Computed values

When Re substituting for Nb (site 2 of 3) in WNb3 (space group Pmmm) (under -0.8% of biaxial strain in the (100) plane ({110} on the underlying cubic axes), 1 in 24) is calculated with DFT (PBEsol), the ΔE_sub is -0.8 eV.